Simulation summary

Compound	Space group	System	Functional	Seebeck coefficient at 600 K and a carrier concentration of 1e+18 cm⁻³ [μV K⁻¹]	Seebeck coefficient at 600 K and a carrier concentration of 1e+19 cm⁻³ [μV K⁻¹]	Seebeck coefficient at 600 K and a carrier concentration of 1e+20 cm⁻³ [μV K⁻¹]
CaSeO4	Cmce	electrons	r2SCAN with spin–orbit coupling	-514	-318	-140